Simulation summary

With LDA on r²SCAN+rVV10 geometries, we obtain for a short-circuited SrRuO3/PbTiO3/SrRuO3 (001) capacitor with a tetragonal P4mm film and SrO-terminated electrodes (17 cation planes thick, ending in TiO2, cubic perovskite SrRuO3 strained to fit the film, abrupt single-domain model, with Sn in place of all the outermost cations at its top interface, polarized away from the top interface) (remark: the same calculation in HSE06 missed its lab check; sensitive to spin; carriers spilled into the film in r2SCAN+rVV10, so barriers and fields reflect a pinned band edge, not the interface) an electron barrier height for polarization directed away from the interface of 0.92 eV, an electron SBH at the interface on the head side of the polarization vector of -0.26 eV, a Φ_p (P pointing away from the interface) of 0.63 eV and a Schottky barrier for holes Φ_Bp (P toward the contact) of 1.81 eV.
Calculations on an isolated neutral Kr–Nb atom pair (zero of energy at infinitely separated atoms, lowest electronic state obtained) with scalar-relativistic ωB97M-V (remark: not checked against measurements) yield an interaction potential at an internuclear distance of 0.3 Å of 9267.0 eV, an interaction potential at an internuclear distance of 0.35 Å of 6178.9 eV, an interaction potential at an internuclear distance of 0.4 Å of 4319.2 eV, an interaction potential at an internuclear distance of 0.45 Å of 3154.1 eV, an interaction potential at an internuclear distance of 0.5 Å of 2271.0 eV and an interaction potential at an internuclear distance of 0.6 Å of 1223.8 eV.
Calculations on the conversion of adsorbed CH2C(O)CC(CH)O and adsorbed oxygen into adsorbed CH2C(O)CC(C)O and adsorbed OH on Mo(110) with harmonic transition-state theory on rev-vdW-DF2 (remark: this method missed its lab check on barriers) yield a log10 of the forward rate constant in s⁻¹ at 200 °C, per site at unit coverages of -1.1, a log10 of the forward rate constant in s⁻¹ at 300 °C, per site at unit coverages of 1.3, a log10 of the forward rate constant in s⁻¹ at 400 °C, per site at unit coverages of 2.9 and a log10 of the site-normalized backward rate constant in s⁻¹ at unit coverages, 300 °C of 8.1.
Calculations on the reaction CO* → C* + O* on Ni/Si-terminated NiSi(111) precovered with 13.0 Si per nm² (1.16 nm² cell) with r²SCAN+rVV10//rev-vdW-DF2 (remark: not checked against measurements; the surface itself rearranges) yield a ΔE_r (each adsorbed species calculated separately) of -1.34 eV.
Calculations on the N(CH3)2-covered Si-terminated C49-TiSi2(021) surface (cell axes a < c < b) (1.36 nm² of surface per periodic cell) with rev-vdW-DF2 yield a work function at a coverage of 0.7 per nm² of 4.46 eV, an adsorbate Bader charge, averaged over the adlayer, at 0.7 adsorbates/nm² of -0.75 e, a work function at a coverage of 1.5 per nm² of 4.03 eV, an adsorbate Bader charge, averaged over the adlayer, at 1.5 adsorbates/nm² of -0.76 e, a work function at a coverage of 2.2 per nm² of 3.82 eV and an adsorbate Bader charge, averaged over the adlayer, at 2.2 adsorbates/nm² of -0.75 e.
Calculations on an N atom (bonded to 2 C and Si) of intact adsorbed SiH3(NiPr2) on (2×2)-O_hcp/Ru(0001) at θ_O = 0.25 (surface coverage 0.99 nm⁻²) with r²SCAN ΔSCF on r²SCAN+rVV10 geometries (remark: its lab check passed, but had no case like this; at best metastable, as a reacted form is lower; the hole is probably overscreened in this small cell) yield a N 1s binding energy (referenced to the Fermi level, calibrated to one measured line) of 398.01 eV.
Calculations on a threefold-coordinated Si atom with one dangling bond and three Si neighbours, near the interface between SiO2 and Si(001) (model no. 3) (at a depth of 0.9 Å in the Si from interface 2) with DFT-HSE06 (remark: one site in one model; this method failed its lab check) yield an E − E_v of Si for the vertical 0 → -1 transition of 1.16 eV, a Franck-Condon relaxation energy in charge state -1 after the vertical transition from 0 of 0.22 eV, an E − E_v of Si for the vertical -1 → 0 transition of 0.62 eV, a Franck-Condon relaxation energy in charge state 0 after the vertical transition from -1 of 0.32 eV and a mass-weighted distortion ΔQ (0/-1) of 2.3 amu^½ Å.
With HSE06 on r²SCAN geometries, we obtain for an O atom (bonded to 1 Ga and 2 Zn; 1.82 Å from the defect) at an O vacancy holding two H (charge +2; as one H on metal and a hydroxyl; the missing O was bonded to 1 Ga and 3 Zn; nearest metals Ga at 1.7 Å, Zn at 2.0 Å, Zn at 2.1 Å, Zn at 2.4 Å and Ga at 3.3 Å) in amorphous mixed oxide of indium, gallium and zinc in the atomic proportions 1:3:6 (remark: such values missed their lab check; a learned potential made the glass; includes a lasting rearrangement of the glass; the sign means little, as η is near 1) a ¹⁷O quadrupolar coupling constant C_Q of -3.85 MHz.
Calculations on tetragonal (P42/nmc) ZrO2 with Ge on 6.25% of the cation sites (clamped to the polar phase's (111) plane at +1% biaxial strain, in its own lowest orientation, one quasi-random Zr30Ge2O64 cell) with DFT (LDA) (remark: the same calculation in r2SCAN+rVV10 missed its lab check) yield a tr(ε^S)/3 (static, relative) of 36.4, an out-of-plane static permittivity at fixed strain, fourfold axis about 55° from the film normal of 31.5, a smallest principal static relative permittivity, strain-clamped of 21.0, an intermediate principal static dielectric constant at constant strain of 39.3 and a maximum principal value of the clamped static dielectric tensor (constant strain) of 48.9.
With rev-vdW-DF2//r²SCAN+rVV10, we obtain for the reaction O-H* + ZrCl4 → O-ZrCl3* + HCl (first ligand exchange) on hydroxylated α-Al2O3 substrate, (0001) face, bridging OH site density 15.3 nm⁻² (cell cross-section 1.37 nm² parallel to the surface) (remark: r2SCAN+rVV10 missed its lab check on barriers) a barrier height referenced to the adsorbed state of 1.07 eV and a transition state energy with respect to the isolated reactants of -1.32 eV.
Calculations on the dissociation step *CH2CCCH → *CH2CC + *CH on the (211) facet of Rh with harmonic transition-state theory on r²SCAN+rVV10//rev-vdW-DF2 (remark: the same calculation in rev-vdW-DF2 missed its lab check on barriers; the slab's lower magnetic state isn't used) yield a log10 k_fwd (s⁻¹) at 200 °C of 0.9, a log10 k_fwd (s⁻¹) at 300 °C of 3.0, a log10 k_fwd (s⁻¹) at 400 °C of 4.5 and a log10 of the site-normalized backward rate constant in s⁻¹ at unit coverages, 300 °C of -3.3.
Calculations on a suspended 6-cation-layer-thick TiO2 membrane cut parallel to the (001) plane of anatase (I41/amd) (double-sided adsorption, 3 HF per side per (2×2) cell of 57 Å²) with r²SCAN+rVV10 (remark: not checked against measurements; sensitive to the arrangement of H; the k-mesh can miss a band edge) yield a mean ionization potential (IP) of the top and bottom surfaces of 7.79 eV, an electron affinity χ (two-surface average) of 5.21 eV and a calculated E_g (counting any surface states) of 2.6 eV.
With DFT-r2SCAN, we obtain for F at an interstitial site of the Σ5 (310)[001] symmetrical tilt boundary in CsCl-structured NiAl (A = 0.78 nm² per solute) (remark: not checked against measurements) a minimum segregation energy over all sites, referenced to an interstitial site in bulk NiAl (negative = attractive) of -2.26 eV.
With RPBE//rev-vdW-DF2, we obtain for the reaction Al(CH3)3* → Al(CH3)2* + CH3* on Co(0001) (remark: it probably has a faster way to split; no saddle, as the path falls straight to the products; a reactant or product has no intact minimum) a highest energy on the proposed pathway, relative to the vapor-phase reactant of 0.05 eV.
Calculations on gaseous Ru(C5Me5)2 with PBE0-D3(BJ) yield a r_min(Ru–C), centre to ligand of 2.168 angstrom, a largest Ru-C separation between central Ru and a ligand C of 2.171 angstrom, an IAO atomic charge at the Ru centre of 0.54 e and a q(Ru) of the central atom from Bader analysis of 0.59 e.
With DFT-HSE06, we obtain for boron incorporated on the silicon sublattice adjacent to antisite silicon on the nitrogen sublattice (B_Si–Si_N) in β-N4Si3 (space group P63/m, No. 176) (ground-state structure at each charge state q) (remark: not checked against measurements) a charge-state transition level (2+/+) referenced to the VBM of 1.52 eV, a dε(+2/+1)/dP, referenced to the VBM of 10 meV/GPa and a pressure coefficient of the depth of the (+2/+1) charge transition level below the conduction band edge of 3 meV/GPa.
Calculations on Ge-Si bond breaking by F⁻(aq) in SiGe modeled as a GeF3-SiH3 cluster (extra explicit waters: 3, etchant: 1 M, mechanism: associative) with DLPNO-CCSD(T)/CBS//B3LYP-D4 plus ωB97M-V/SMD solvation (remark: this method missed its lab check; no saddle was found, so a constrained structure stands in for it; in ωB97M-V/SMD it lies below a neighboring minimum, so is no barrier from that side) yield a free energy of the Ge–F bond-forming transition state TS1 relative to the isolated reactants at 25 °C of 35.9 kJ mol⁻¹.
With r²SCAN+rVV10, we obtain for the band of the antisymmetric stretch of H bonded to two Ga (mixed with the symmetric stretch of H bonded to two Ga; one mode per cell) at the reacting site after the step H2O(g) → OH* + H* (at an adatom and the nearest rest atom (bare Ga and bare Ga)) on clean GaN(0001)-2×2 with Ga adatoms (cell covering 1.0 square nanometres) (remark: the product may have lower forms) a harmonic wavenumber of 1372 cm^-1 and a harmonic band position after H → D exchange of 971 cm^-1.
With r²SCAN-D4/SMD//B3LYP-D4, we obtain for Si–C bond hydrolysis of the low-k SiCOH model cluster SiF3-CH3 in liquid water (no further explicit waters, etchant at 1 mol/L, direct path with no adduct) (remark: this method missed its lab check; the change with temperature is unreliable) a log10 of the Eyring rate constant per bond (s⁻¹) in pure water at 80 °C of -14.4 and a log10 of the Eyring rate constant per bond (s⁻¹) in pure water at 160 °C of -10.3.
Calculations on tetragonal (P42/nmc) ZrO2 with Yb on 12.5% of the cation sites and compensating vacancies on 3.12% of the O sites (stress-free, one quasi-random Zr28Yb4O62 cell) with r²SCAN+rVV10 yield a mean atomic charge of Yb from Bader analysis of 2.24 e, a mean atomic charge of Zr from Bader analysis of 2.69 e and a mean atomic charge of O from Bader analysis of -1.36 e.
With B2GP-PLYP-D3(BJ)//ωB97X-D3(BJ), we obtain for gaseous SnCl4(py) (name: tetrachloro(pyridine)tin) (remark: not checked against measurements) an ionisation energy (vertical) of 10.53 eV, an E(neutral) − E(anion) with both at the neutral equilibrium geometry of 0.56 eV, an adiabatic electron affinity (EA_a) of 2.03 eV and a vertical electron detachment energy of the anion of 3.18 eV.
Calculations on a Zn atom (bonded to 4 O; 3.73 Å from the defect) at an O vacancy (charge +2; the missing O was bonded to 2 Ga and 3 Zn; nearest metals Zn at 2.1 Å, Ga at 2.2 Å, Zn at 2.4 Å, Zn at 2.4 Å and Ga at 2.8 Å) in InGaZnO4 (amorphous, low density, 5.53 g/cm³) with DFT-r2SCAN (remark: such values missed their lab check; a learned potential made the glass; includes a lasting rearrangement of the glass; the sign means little, as η is near 1) yield a nuclear quadrupole coupling constant C_Q of ⁶⁷Zn of 17.1 MHz and a η (EFG) of 0.97.
With PBEsol (partly with r²SCAN force constants) + T-matrix and Boltzmann transport, we obtain for erbium incorporated on the silicon sublattice (Er_Si) in 4H-CSi (polytype 4H, cubic (k) Si site, charge state -1, N_def = 1E20 cm^-3, carrier scattering of phonons omitted) (remark: the same calculation in r2SCAN missed its lab check on dopants that give free carriers; from a small supercell, whose images affect the defect strongly) an average phonon-defect relaxation rate 1/τ at 2 THz, mass mismatch only of 3.2 ns⁻¹, an average phonon-defect relaxation rate 1/τ at 3 THz, mass mismatch only of 36 ns⁻¹, an average phonon-defect relaxation rate 1/τ at 4 THz, mass mismatch only of 500 ns⁻¹, an average phonon-defect relaxation rate 1/τ at 6 THz, mass mismatch only of 120 ns⁻¹, an average phonon-defect relaxation rate 1/τ at 8 THz, mass mismatch only of 60 ns⁻¹ and an average phonon-defect relaxation rate 1/τ at 12 THz, mass mismatch only of 67 ns⁻¹.
With DFT-r2SCAN, we obtain for C (space group Fd-3m) (in tension along [221], other stresses relaxed) (remark: not checked against measurements) an engineering tensile strain at peak stress of 13.8 %.
With ωB97X-D3(BJ), we obtain for the product complex for the gas-phase ligand-exchange reaction Si(CH3)4 + AlH3 → SiH(CH3)3 + AlH2(CH3) (calculated as a singlet) a r(Si–C) of the scissile bond of 3.95 angstrom, a Mayer bond order of the Si–C bond broken in the reaction of 0.00, a r(Al–H) of the scissile bond of 1.89 angstrom, a Mayer bond order of the Al–H bond broken in the reaction of 0.22, a d(Si–H) for the bond formed by the reaction of 1.52 angstrom and a Mayer bond order for the silicon–hydrogen bond established in the course of the reaction of 0.71.
Calculations on a Ga atom (neighbours O at 1.83, 1.86 and 1.91 Å; nearest metal Ga at 2.74 Å; 1.73 Å from the defect) with the most spin in its sphere at an O vacancy (charge +1; the missing O was bonded to 3 Ga; nearest metals Ga at 1.7 Å, Ga at 1.7 Å, Ga at 1.8 Å, Ga at 3.7 Å and Ga at 3.7 Å) in a-Ga2O3 with HSE06 on r²SCAN geometries (remark: not checked against measurements; a learned potential made the glass; this method's Ga and In couplings were 30 to 70% too small in two measured radicals; the isotropic part lacks core polarization; this form is never the stable one in HSE06) yield an isotropic component of the ⁶⁹Ga hyperfine coupling tensor of 1482 MHz, a ⁶⁹Ga principal HFCC (smallest in magnitude) of 1417 MHz, a ⁶⁹Ga HFC tensor principal value of intermediate magnitude of 1420 MHz and a gallium-69 principal hyperfine parameter A of largest magnitude of 1608 MHz.
With scalar-relativistic MP2, we obtain for an isolated pair of neutral Mg and Cr atoms (lowest electronic state found, relative to the separate atoms) (remark: not checked against measurements) an interaction potential at an internuclear distance of 1 Å of 64.38 eV, an interaction potential at an internuclear distance of 1.1 Å of 41.82 eV, an interaction potential at an internuclear distance of 1.2 Å of 27.66 eV, an interaction potential at an internuclear distance of 1.3 Å of 19.29 eV, an interaction potential at an internuclear distance of 1.4 Å of 13.45 eV and an interaction potential at an internuclear distance of 1.5 Å of 9.574 eV.
With TASK, we obtain for near-interface oxygen vacancy in a-ZrO2/a-Al2O3 (interface 2, depth 0.3 Å into a-Al2O3, CN(Al) = 1, CN(Zr) = 2) (remark: one site in one model; the defect moves or rebonds away from this site; not converged with the cell's size; a lower structure may be missing; the same calculation in HSE06 missed its lab check) a Fermi level above the amorphous ZrO2 VBM at which charge states +2 and 0 have equal formation energy of 4.45 eV.
Calculations on the AlCl3 molecule adsorbed on an amorphous Si2N2O surface bearing 1.7 NH2, 3.4 OH and 3.4 NH per square nanometer (molecular adsorption, coverage 0.85 nm⁻²) with HSE06-D3//r²SCAN+rVV10 (remark: not checked against measurements; one small patch, and a learned potential made the glass; the surface is metastable, as it has a lower form; a bond of the surface opens) yield an adsorption energy referenced to half a gas-phase Al2Cl6 molecule of -1.67 eV.
With r²SCAN+rVV10, we obtain for a Pca2_1 ZrO2 (011) slab in vacuum (12 cation layers) (c-axis polarization, 38 Å² cell, 3 H2O added to each surface, 1 H⁺ relocated from the positively poled to the negatively poled surface) (remark: not checked against measurements) a mean M–(μ_3-O) bond distance on the face with negative bound charge of 2.11 angstrom, a mean Bader charge q_B of oxygen with 3 cation neighbours at the negatively polarised face of -1.31 e, a mean bond distance of OH with 1 neighboring cation at the surface with negative polarization charge of 2.13 angstrom, a mean q_Bader of OH bound to 1 cation (P− surface) of -0.68 e, an average cation–OH bond length for 2-fold coordinated OH on the negative polar surface of 2.24 angstrom and a mean atoms-in-molecules (AIM) charge of OH shared by 2 cations on the negatively poled face of -0.72 e.
With PBE0-D3(BJ)//ωB97X-D3(BJ), we obtain for the gas-phase dissociative ionization e⁻ + Mo(CO)(CNMe) → Mo(CNMe) + CO⁺ + 2 e⁻ (CNMe: methyl isocyanide) (remark: not checked against measurements; a ground state's spin is unsure) an E_th (thermochemical, 0 K) of 15.61 eV.
Calculations on the reaction O-H* + MoCl5 → O-MoCl4* + HCl at a full inhibitor layer of acetic acid (bound by AcOH + OH* → C2H3O2* + H2O; 3.4 per nm²) on amorphous SiO2 with 4.1 OH per nm² (1.45 nm² cell) with optB88-vdW//r²SCAN+rVV10 (remark: not checked against measurements; one patch of a glass that a learned potential made; the slab has a lower form) yield a TS energy relative to separated reactants of 1.18 eV, a surface reaction barrier starting from the adsorbed state of 2.40 eV, a change in transition-state energy on inhibition, inhibited minus uninhibited, most favourable site on each surface of 1.80 eV, an energy of the adsorbed products relative to the separated reactants of -0.24 eV and an E(separated products) − E(separated reactants) of 0.31 eV.